[rev-vdW-DF2//r2SCAN+rVV10] amorphous AlF3, reaction Al* + 3 F* + 2 Sn(acac)2(g) → Al vacancy + AlF(acac)2(g) + 2 SnF(acac)(g) at a top Al atom (originally bonded to 5 F), 1.39 nm² cell (remark: r2SCAN+rVV10 missed its lab check on which materials etch; one site of one small amorphous model): total reaction energy per atom removed = 2.30 eV
[r2SCAN on r2SCAN+rVV10 geometries] uncovered (0001) face of cobalt, reacted InMe3 (split into CH3In (on Co) and 2 × CH3 (on Co)), coverage 1.19 × 10¹⁴ cm⁻² (remark: other products may be lower): Φ (with adsorbate) = 3.84 eV
[HSE06 on r2SCAN geometries] amorphous InGaZnO_x (In/Ga/Zn molar ratio 1/3/2), O atom (bonded to 2 Ga and 2 Zn; 2.81 Å from the defect) at interstitial H (charge -1; as H on metal; nearest metals Zn at 1.6 Å, In at 2.1 Å, Ga at 2.4 Å, Ga at 3.1 Å and Ga at 3.2 Å) (remark: such values missed their lab check; a learned potential made the glass; usually not the lowest form at this charge; includes a lasting rearrangement of the glass): ¹⁷O C_Q = -3.02 MHz
[ωB97X-D3(BJ)] gaseous IrF(CO)2, name: dicarbonylfluoroiridium: Ir–F distance = 1.900 angstrom, Ir–C distance (center to ligand) = 1.816 angstrom, C-Ir-C bond angle = 81 °, smallest angle subtended at iridium by its carbon and fluorine neighbours = 138 °, largest C–Ir–F bond angle = 141 °